Calculated properties

Q: What does HSE06 + SOC give for CdSTe (25% Te)/InGaAs (50% In), (110) orientation, at the in-plane lattice constant of InP?
A: The barrier height for holes going from CdS0.75Te0.25 to In0.5Ga0.5As is -0.647 eV, the calculated band gap E_g of CdS0.75Te0.25 is 1.38 eV and the calculated band gap E_g of In0.5Ga0.5As is 0.644 eV.